{"formula": "VW2TaS8", "sg": "P3m1", "case": "neutral S vacancy (site 2 of 8), 36-atom cell", "xc": "rVV10", "N(E) within ~0.4 eV of EF [states/eV per atom]": 0.335, "near-EF spin polarization [%]": 0.02, "maximum site-projected spin moment [μB]": 0.317}